- alpha-cristobalite SiO2 (101) surface, single silanol coverage 4.9 /nm², reaction O-Cu(dmap)* + H2O → O-Cu(OH)* + Hdmap (co-reactant's ligand exchange; following O-H* + Cu(dmap)2 → O-Cu(dmap)* + Hdmap; the grafted Cu is bonded to one O and one OH of the surface; dmap = 1-dimethylamino-2-propoxo), 1.63 nm² slab cell: transition-state theory on rev-vdW-DF2//r²SCAN+rVV10 (remark: r2SCAN+rVV10 missed its lab check on barriers; the products lie above the transition state; the reference surface relaxed to a lower form) log10 of the number of barrier crossings per second per free site from the gas at 1 Torr, 100 °C -1.2, log10 of the number of barrier crossings per second per free site from the gas at 1 Torr, 200 °C -0.5, log10 of the number of barrier crossings per second per free site from the gas at 1 Torr, 300 °C -0.1, log10 of the number of barrier crossings per second per free site from the gas at 1 Torr, 400 °C 0.2, log10 of the rate coefficient in s⁻¹ for crossing the barrier out of the adsorbed state at 100 °C 1.4, log10 of the rate coefficient in s⁻¹ for crossing the barrier out of the adsorbed state at 200 °C 3.8
- Si0.5Ge0.5(100)-(2×1), with one F on each dimer atom, etch step (*Ge)(*Si)GeF2 + HF(g) → (*Ge)GeF3 + *SiH (HF breaking the Ge-Si back bond; once the site has reacted with 1 F2), at the Ge that starts bonded to F at 1.72, F at 1.78, Si at 2.40 and Ge at 2.43 Å, whose 2.40 Å bond breaks, 1.22 nm² cell: transition-state theory on r²SCAN+rVV10 (remark: this method missed its lab check on barriers; one random arrangement of the alloy) decadic logarithm of the barrier-crossing frequency per vacant site in s⁻¹ from the gas at 1 Torr and 25 °C -18.9, decadic logarithm of the barrier-crossing frequency per vacant site in s⁻¹ from the gas at 1 Torr and 250 °C -9.6, decadic logarithm of the barrier-crossing frequency per vacant site in s⁻¹ from the gas at 1 Torr and 600 °C -4.6, common logarithm of the rate coefficient in s⁻¹ for crossing the barrier from the adsorbed state at 25 °C -17.6, common logarithm of the rate coefficient in s⁻¹ for crossing the barrier from the adsorbed state at 250 °C -4.6, common logarithm of the rate coefficient in s⁻¹ for crossing the barrier from the adsorbed state at 600 °C 2.4
- hydrogen-terminated germanium (111) with one Ge-H bond per top-layer atom, etch step (*Ge)GeCl3 + H2O(g) → *GeH + GeCl3(OH)(g) (H2O breaking the last Ge-Ge back bond), periodic slab with a lateral area of 1.25 nm²: transition-state theory on HSE06-D3(BJ)//r²SCAN+rVV10 (remark: r2SCAN+rVV10 missed its lab check on barriers) decadic logarithm of the barrier-crossing frequency per vacant site in s⁻¹ from the gas at 1 Torr and 25 °C -34.3, decadic logarithm of the barrier-crossing frequency per vacant site in s⁻¹ from the gas at 1 Torr and 250 °C -18.6, decadic logarithm of the barrier-crossing frequency per vacant site in s⁻¹ from the gas at 1 Torr and 600 °C -10.1, common logarithm of the rate coefficient in s⁻¹ for crossing the barrier from the adsorbed state at 25 °C -28.8, common logarithm of the rate coefficient in s⁻¹ for crossing the barrier from the adsorbed state at 250 °C -11.8
- SnF4(001), ligand transfer F* + Ga(CH3)3 → CH3* + GaF(CH3)2, which hands CH3 to a top Sn atom (originally bonded to 6 F), 1.65 nm² cell: transition-state theory on rev-vdW-DF2//r²SCAN+rVV10 (remark: r2SCAN+rVV10 missed its lab check on barriers) common logarithm of the reaction frequency per free site in s⁻¹ at 150 °C, gas supplied at 1 Torr -2.9, common logarithm of the reaction frequency per free site in s⁻¹ at 250 °C, gas supplied at 1 Torr -2.5, common logarithm of the reaction frequency per free site in s⁻¹ at 350 °C, gas supplied at 1 Torr -2.2
- Ag(111) at zero adsorbate coverage, etch step CHF3(g) → CHF2 (on 1 Ag) + F (on 3 Ag) (CHF3 breaking its C-F bond), lateral cell area of 1.15 nm²: transition-state theory on rev-vdW-DF2//r²SCAN+rVV10 (remark: not checked against measurements) common logarithm of the reaction frequency per free site in s⁻¹ at 25 °C, gas supplied at 1 Torr -26.2, common logarithm of the reaction frequency per free site in s⁻¹ at 250 °C, gas supplied at 1 Torr -13.2, common logarithm of the reaction frequency per free site in s⁻¹ at 600 °C, gas supplied at 1 Torr -6.1, log10 of the unimolecular rate constant in s⁻¹ at 25 °C, adsorbed state to transition state -17.8
- clean AlN(11-20) surface, reaction N2H4(g) → N2H3* + H* (dissociative adsorption; N2H3 goes to the Al atom and H to the N atom) at two bonded surface atoms (bare Al and bare N), periodic cell with a 1.07 nm² cross section: transition-state theory on RPBE//r²SCAN+rVV10 (remark: r2SCAN+rVV10 missed its lab check on barriers) log10 of the number of barrier crossings per second per free site from the gas at 1 Torr and 1100 °C 1.6, log10 of the number of barrier crossings per second per free site from the gas at 1 Torr and 1350 °C 1.7, log10 of the number of barrier crossings per second per free site from the gas at 1 Torr and 1600 °C 1.8, common logarithm of the rate coefficient in s⁻¹ for reaction from the adsorbed state at T = 1100 °C 8.7, common logarithm of the rate coefficient in s⁻¹ for reaction from the adsorbed state at T = 1350 °C 9.5, common logarithm of the rate coefficient in s⁻¹ for reaction from the adsorbed state at T = 1600 °C 10.1
- adsorbate-free InAs(001)-β2(2×4), reaction H2O(g) → OH* + H* (dissociative adsorption) at the two atoms of one dimer (bare As and bare As), upper dimer, 2.96 nm² supercell: transition-state theory on rev-vdW-DF2//r²SCAN+rVV10 (remark: r2SCAN+rVV10 missed its lab check on barriers; a higher saddle may lie on the way) log10 of the number of barrier crossings per second per free site from the gas at 1 Torr, 400 °C -9.1, log10 of the number of barrier crossings per second per free site from the gas at 1 Torr, 550 °C -6.8, log10 of the number of barrier crossings per second per free site from the gas at 1 Torr, 700 °C -5.2
- (100) HfF4, ligand transfer F* + AlCl(CH3)2 → CH3* + AlFCl(CH3), which hands CH3 to a top Hf atom (originally bonded to 6 F; already with 2 CH3 in place of as many F), lateral cell area of 1.52 nm²: transition-state theory on HSE06-D3(BJ)//r²SCAN+rVV10 (remark: r2SCAN+rVV10 missed its lab check on barriers; a lower path may exist; the barrier may be largely the molecule's release from another site; the products lie above the transition state) common logarithm of the reaction frequency per free site in s⁻¹ at 350 °C, gas supplied at 1 Torr -7.6, log10 of the unimolecular rate constant in s⁻¹ at 150 °C, adsorbed state to transition state -14.0, log10 of the unimolecular rate constant in s⁻¹ at 250 °C, adsorbed state to transition state -9.1, log10 of the unimolecular rate constant in s⁻¹ at 350 °C, adsorbed state to transition state -5.7
- Si(100)-(2×1), with one F on each dimer atom, etch step (*Si)2SiF2 + Br2(g) → (*Si)SiBrF2 + *SiBr (Br2 breaking the Si-Si back bond; once the site has reacted with 1 F2), 1.18 nm² cell: transition-state theory on HSE06-D3(BJ)//r²SCAN+rVV10 with a ωB97M-V cluster correction (remark: r2SCAN+rVV10 missed its lab check on barriers; a lower path may exist) decadic logarithm of the barrier-crossing frequency per vacant site in s⁻¹ from the gas at 1 Torr and 25 °C -16.4, decadic logarithm of the barrier-crossing frequency per vacant site in s⁻¹ from the gas at 1 Torr and 250 °C -8.5, decadic logarithm of the barrier-crossing frequency per vacant site in s⁻¹ from the gas at 1 Torr and 600 °C -4.2, common logarithm of the rate coefficient in s⁻¹ for crossing the barrier from the adsorbed state at 25 °C -9.8, common logarithm of the rate coefficient in s⁻¹ for crossing the barrier from the adsorbed state at 250 °C -0.5, common logarithm of the rate coefficient in s⁻¹ for crossing the barrier from the adsorbed state at 600 °C 4.6
- H-covered (0001) surface of InN, reaction In(CH3)3(g) + H* → In(CH3)2* + CH4(g) (exchange with a surface group; the molecule's C atom bonds to the surface group's H atom, and the rest of the molecule stays on the surface) at a surface In atom, three-quarters of the surface atoms H-terminated, A = 1.30 nm² per cell: transition-state theory on HSE06-D3(BJ)//r²SCAN+rVV10 (remark: not checked against measurements; a carrier lies partly on the slab's underside; other bonds change too) log10 of the number of barrier crossings per second per free site from the gas at 1 Torr, 400 °C -0.6, log10 of the number of barrier crossings per second per free site from the gas at 1 Torr, 550 °C -0.5, log10 of the number of barrier crossings per second per free site from the gas at 1 Torr, 700 °C -0.4
- NH2/NH-terminated β-Si3N4(0001) (6.0 and 6.0 nm⁻², respectively), reaction N-Si(NCO)3* + NH3 → N-Si(NCO)2(NH2)* + HNCO (co-reactant's ligand exchange; following N-H* + Si(NCO)4 → N-Si(NCO)3* + HNCO; the grafted Si is bonded to one NH of the surface), periodic cell with a 1.50 nm² cross section: transition-state theory on HSE06-D3(BJ)//r²SCAN+rVV10 (remark: r2SCAN+rVV10 missed its lab check on barriers; a higher saddle may lie on the way; the products lie above the transition state) log10 of the number of barrier crossings per second per free site from the gas at 1 Torr and 100 °C -1.7, log10 of the number of barrier crossings per second per free site from the gas at 1 Torr and 200 °C -1.1, log10 of the number of barrier crossings per second per free site from the gas at 1 Torr and 300 °C -0.8, log10 of the number of barrier crossings per second per free site from the gas at 1 Torr and 400 °C -0.5, common logarithm of the rate coefficient in s⁻¹ for reaction from the adsorbed state at T = 100 °C 5.2, common logarithm of the rate coefficient in s⁻¹ for reaction from the adsorbed state at T = 200 °C 6.4
- H-covered GaN(0001), reaction SiH2Cl2(g) + H* → SiH2Cl* + HCl(g) (exchange with a surface group; the molecule's Cl atom bonds to the surface group's H atom, and the rest of the molecule stays on the surface) at a surface Ga atom, H on three top atoms in four, 1.05 nm² cell: transition-state theory on rev-vdW-DF2//r²SCAN+rVV10 (remark: not checked against measurements; the products lie above the transition state) log10 of the number of barrier crossings per second per free site from the gas at 1 Torr, 700 °C 0.2, log10 of the number of barrier crossings per second per free site from the gas at 1 Torr, 900 °C 0.5, log10 of the number of barrier crossings per second per free site from the gas at 1 Torr, 1100 °C 0.8, base-10 logarithm of the rate constant (s⁻¹) at 700 °C, with an intermediate as the initial state 7.5, base-10 logarithm of the rate constant (s⁻¹) at 900 °C, with an intermediate as the initial state 8.3, base-10 logarithm of the rate constant (s⁻¹) at 1100 °C, with an intermediate as the initial state 8.9
- hydroxylated α-Al2O3(0001), with 15.3 bridging OH per nm², reaction O-H* + InCp → O-In* + CpH (first ligand exchange), 1.37 nm² cell: transition-state theory on r²SCAN+rVV10 (remark: this method missed its lab check on barriers) log10 of the number of barrier crossings per second per free site from the gas at 1 Torr and 100 °C -6.5, log10 of the number of barrier crossings per second per free site from the gas at 1 Torr and 200 °C -4.8, log10 of the number of barrier crossings per second per free site from the gas at 1 Torr and 300 °C -3.6, log10 of the number of barrier crossings per second per free site from the gas at 1 Torr and 400 °C -2.8, common logarithm of the rate coefficient in s⁻¹ for reaction from the adsorbed state at T = 100 °C -2.1, common logarithm of the rate coefficient in s⁻¹ for reaction from the adsorbed state at T = 200 °C 1.0
- OH-covered bixbyite In2O3(111), bridging OH site density 3.4 per nm², reaction O-Sn(tBu)(NMe2)2* + H2O → O-Sn(tBu)(NMe2)(OH)* + HNMe2 (co-reactant's ligand exchange; following O-H* + Sn(tBu)(NMe2)3 → O-Sn(tBu)(NMe2)2* + HNMe2; the grafted Sn is bonded to one O of the surface), 1.78 nm² slab cell: transition-state theory on r²SCAN+rVV10 (remark: this method missed its lab check on barriers; a higher saddle may lie on the way) log10 of the number of barrier crossings per second per free site from the gas at 1 Torr, 100 °C -1.6, log10 of the number of barrier crossings per second per free site from the gas at 1 Torr, 200 °C -0.9, log10 of the number of barrier crossings per second per free site from the gas at 1 Torr, 300 °C -0.3, log10 of the number of barrier crossings per second per free site from the gas at 1 Torr, 400 °C 0.1, log10 of the rate coefficient in s⁻¹ for crossing the barrier out of the adsorbed state at 100 °C -1.6, log10 of the rate coefficient in s⁻¹ for crossing the barrier out of the adsorbed state at 200 °C 1.4
- TiN(111) with a full monolayer of NH in the next-layer N positions, reaction N-H* + SiCl4 → N-SiCl3* + HCl (first ligand exchange), 0.93 nm² slab cell: transition-state theory on RPBE//r²SCAN+rVV10 (remark: r2SCAN+rVV10 missed its lab check on barriers; a higher saddle may lie on the way) log10 of the number of barrier crossings per second per free site from the gas at 1 Torr, 100 °C -28.5, log10 of the number of barrier crossings per second per free site from the gas at 1 Torr, 200 °C -22.2, log10 of the number of barrier crossings per second per free site from the gas at 1 Torr, 300 °C -18.1, log10 of the number of barrier crossings per second per free site from the gas at 1 Torr, 400 °C -15.2
- GaAs(110), with one OH on each top Ga and one H on each top As, reaction O-H* + ZnEt2 → O-ZnEt* + C2H6 (first ligand exchange), 1.35 nm² cell: transition-state theory on RPBE//r²SCAN+rVV10 (remark: r2SCAN+rVV10 missed its lab check on barriers) log10 of the number of barrier crossings per second per free site from the gas at 1 Torr, 100 °C -17.3, log10 of the number of barrier crossings per second per free site from the gas at 1 Torr, 200 °C -13.8, log10 of the number of barrier crossings per second per free site from the gas at 1 Torr, 300 °C -11.5, log10 of the number of barrier crossings per second per free site from the gas at 1 Torr, 400 °C -9.9
- hydroxylated anatase TiO2(001) with 4.7 terminal OH/nm², reaction O-H* + GaMe3 → O-GaMe2* + CH4 (first ligand exchange), 1.28 nm² slab cell: transition-state theory on r²SCAN+rVV10 (remark: this method missed its lab check on barriers) log10 of the number of barrier crossings per second per free site from the gas at 1 Torr, 200 °C 4.3, log10 of the number of barrier crossings per second per free site from the gas at 1 Torr, 300 °C 3.4, log10 of the number of barrier crossings per second per free site from the gas at 1 Torr, 400 °C 2.8, log10 of the rate coefficient in s⁻¹ for crossing the barrier out of the adsorbed state at 100 °C 7.2, log10 of the rate coefficient in s⁻¹ for crossing the barrier out of the adsorbed state at 200 °C 8.3, log10 of the rate coefficient in s⁻¹ for crossing the barrier out of the adsorbed state at 300 °C 9.0
- amorphous Si2N2O with NH2, OH and NH surface densities of 1.7, 3.4 and 3.4 nm⁻², respectively, etch step (*N)(*O)2SiF + HF(g) → (*O)2SiF2 + *NH (HF breaking the Si-N back bond), at the Si initially bonded to F (1.59 Å), O (1.62 Å), O (1.62 Å) and N (1.70 Å), breaking its 1.70 Å bond, 1.18 nm² cell: transition-state theory on HSE06-D3(BJ)//r²SCAN+rVV10 (remark: r2SCAN+rVV10 missed its lab check on barriers; its edge-sharing tetrahedra may be unusually reactive; one patch of a glass that a learned potential made; one site of one small amorphous model; the surface is metastable, as it has a lower form) decadic logarithm of the barrier-crossing frequency per vacant site in s⁻¹ from the gas at 1 Torr and 250 °C -4.9, decadic logarithm of the barrier-crossing frequency per vacant site in s⁻¹ from the gas at 1 Torr and 600 °C -1.9, common logarithm of the rate coefficient in s⁻¹ for crossing the barrier from the adsorbed state at 25 °C -12.6, common logarithm of the rate coefficient in s⁻¹ for crossing the barrier from the adsorbed state at 250 °C -1.7, common logarithm of the rate coefficient in s⁻¹ for crossing the barrier from the adsorbed state at 600 °C 4.2
- (110) MgF2, ligand transfer F* + HCOOH → HCOO* + HF, which hands HCOO to a top Mg atom (originally bonded to 5 F), lateral cell area of 1.58 nm²: transition-state theory on rev-vdW-DF2//r²SCAN+rVV10 (remark: r2SCAN+rVV10 missed its lab check on barriers; a lower path may exist) common logarithm of the reaction frequency per free site in s⁻¹ at 350 °C, gas supplied at 1 Torr 1.7, log10 of the unimolecular rate constant in s⁻¹ at 150 °C, adsorbed state to transition state -1.8, log10 of the unimolecular rate constant in s⁻¹ at 250 °C, adsorbed state to transition state 0.9, log10 of the unimolecular rate constant in s⁻¹ at 350 °C, adsorbed state to transition state 2.8
- β-ZrF4(100), ligand transfer F* + SiHCl(CH3)2 → H* + SiFCl(CH3)2, which hands H to a top Zr atom (originally bonded to 6 F), 1.54 nm² cell: transition-state theory on rev-vdW-DF2//r²SCAN+rVV10 (remark: r2SCAN+rVV10 missed its lab check on barriers; a lower path may exist; the products lie above the transition state) common logarithm of the reaction frequency per free site in s⁻¹ at 150 °C, gas supplied at 1 Torr -5.9, common logarithm of the reaction frequency per free site in s⁻¹ at 250 °C, gas supplied at 1 Torr -4.9, common logarithm of the reaction frequency per free site in s⁻¹ at 350 °C, gas supplied at 1 Torr -4.1, log10 of the unimolecular rate constant in s⁻¹ at 150 °C, adsorbed state to transition state 1.2, log10 of the unimolecular rate constant in s⁻¹ at 250 °C, adsorbed state to transition state 3.2, log10 of the unimolecular rate constant in s⁻¹ at 350 °C, adsorbed state to transition state 4.5
- H-terminated 2×1 surface of 3C-SiC(001), reaction SiH4(g) + H* → SiH3* + H2(g) (exchange with a surface group; the molecule's Si atom gives one of its own H atoms to the leaving group, and takes the surface's) at a surface Si atom, 1.52 nm² slab cell: transition-state theory on RPBE//r²SCAN+rVV10 (remark: not checked against measurements) log10 of the number of barrier crossings per second per free site from the gas at 1 Torr, 1100 °C -2.9, log10 of the number of barrier crossings per second per free site from the gas at 1 Torr, 1350 °C -1.4, log10 of the number of barrier crossings per second per free site from the gas at 1 Torr, 1600 °C -0.3
- tungsten (110) surface with half a monolayer of oxygen adsorbed in three-fold hollows in a (2×1) pattern, reaction NH3 → NH2* + H* (dissociative adsorption), 1.13 nm² slab cell: transition-state theory on rev-vdW-DF2//r²SCAN+rVV10 (remark: r2SCAN+rVV10 missed its lab check on barriers) log10 of the number of barrier crossings per second per free site from the gas at 1 Torr, 200 °C 2.7, log10 of the number of barrier crossings per second per free site from the gas at 1 Torr, 300 °C 2.6, log10 of the number of barrier crossings per second per free site from the gas at 1 Torr, 400 °C 2.5, log10 of the rate coefficient in s⁻¹ for crossing the barrier out of the adsorbed state at 100 °C 0.2, log10 of the rate coefficient in s⁻¹ for crossing the barrier out of the adsorbed state at 200 °C 2.8, log10 of the rate coefficient in s⁻¹ for crossing the barrier out of the adsorbed state at 300 °C 4.5
- hydroxylated beta-Ga2O3 (010) surface with 5.8 terminal and 5.8 bridging OH groups per square nanometre, reaction O-SnMe3* + H2O → O-SnMe2(OH)* + CH4 (co-reactant's ligand exchange; following O-H* + SnMe4 → O-SnMe3* + CH4; the grafted Sn is bonded to one O of the surface), 1.37 nm² slab cell: transition-state theory on HSE06-D3(BJ)//r²SCAN+rVV10 (remark: r2SCAN+rVV10 missed its lab check on barriers) log10 of the number of barrier crossings per second per free site from the gas at 1 Torr, 100 °C -7.3, log10 of the number of barrier crossings per second per free site from the gas at 1 Torr, 200 °C -5.6, log10 of the number of barrier crossings per second per free site from the gas at 1 Torr, 300 °C -4.5, log10 of the number of barrier crossings per second per free site from the gas at 1 Torr, 400 °C -3.7, log10 of the rate coefficient in s⁻¹ for crossing the barrier out of the adsorbed state at 100 °C -6.0, log10 of the rate coefficient in s⁻¹ for crossing the barrier out of the adsorbed state at 200 °C -2.2
- H-covered (110) surface of diamond, reaction NH2(g) + H* → NH3(g) (abstraction by a radical) at a surface C atom, 1.07 nm² slab cell: transition-state theory on RPBE//r²SCAN+rVV10 (remark: r2SCAN+rVV10 missed its lab check on barriers) log10 of the number of barrier crossings per second per free site from the gas at 1 Torr, 700 °C 2.7, log10 of the number of barrier crossings per second per free site from the gas at 1 Torr, 900 °C 3.0, log10 of the number of barrier crossings per second per free site from the gas at 1 Torr, 1100 °C 3.2
- hydroxylated monoclinic ZrO2 (001) with a bridging OH density of 7.5 nm⁻², reaction O-H* + InMe3 → O-InMe2* + CH4 (first ligand exchange), periodic cell with a 1.07 nm² cross section: transition-state theory on RPBE//r²SCAN+rVV10 (remark: r2SCAN+rVV10 missed its lab check on barriers) log10 of the number of barrier crossings per second per free site from the gas at 1 Torr and 400 °C -4.6
- hydroxylated monoclinic HfO2(-111), with 2.3 terminal OH and 2.3 bridging OH per nm², reaction O-H* + InCp → O-In* + CpH (first ligand exchange), 1.31 nm² cell: transition-state theory on RPBE//r²SCAN+rVV10 (remark: r2SCAN+rVV10 missed its lab check on barriers; other bonds change too) log10 of the number of barrier crossings per second per free site from the gas at 1 Torr and 100 °C -12.5, log10 of the number of barrier crossings per second per free site from the gas at 1 Torr and 200 °C -9.4, log10 of the number of barrier crossings per second per free site from the gas at 1 Torr and 300 °C -7.4, log10 of the number of barrier crossings per second per free site from the gas at 1 Torr and 400 °C -6.0
- clean GaP(110) surface, reaction GeH4(g) → GeH3* + H* (dissociative adsorption; GeH3 goes to the Ga atom and H to the P atom) at two bonded surface atoms (bare Ga and bare P), periodic cell with a 1.25 nm² cross section: transition-state theory on r²SCAN+rVV10 (remark: this method missed its lab check on barriers) log10 of the number of barrier crossings per second per free site from the gas at 1 Torr and 400 °C -2.6, log10 of the number of barrier crossings per second per free site from the gas at 1 Torr and 550 °C -1.4, log10 of the number of barrier crossings per second per free site from the gas at 1 Torr and 700 °C -0.5, common logarithm of the rate coefficient in s⁻¹ for reaction from the adsorbed state at T = 400 °C 4.1, common logarithm of the rate coefficient in s⁻¹ for reaction from the adsorbed state at T = 550 °C 5.7, common logarithm of the rate coefficient in s⁻¹ for reaction from the adsorbed state at T = 700 °C 6.8